According to PBEsol on HSE06 geometries, oxygen in an interstitial position in beta-trisilicon tetranitride (P6$_{3}$/m) (charge +1, spin 1/2, about C1 symmetry, nucleus: N with 3 Si at 1.71 to 1.75 Å, 2.7 Å from the atom with the most spin) has an isotropic hyperfine parameter A$_{iso}$ of ¹⁴N of 5.13 MHz, a ¹⁴N anisotropic hyperfine constant b (A∥ = a + 2b) of 2.56 MHz, a quadrupolar coupling constant C$_{Q}$ for nitrogen-14 of -1.98 MHz and a Voronoi atomic spin population ρ of 0.048 electrons.